Calculated properties

Task: estimate the DFT-HSE06 result for chromium replacing silicon in 3C-silicon carbide (3C polytype, charge +1, spin 1/2, about D2d symmetry, nucleus: Cr with 4 C at 1.89 to 1.90 Å, part of the defect and with the most spin) (remark: not checked against measurements).
Answer: ⁵³Cr quadrupolar coupling constant C_Q -28.2 MHz and η_Q 0.00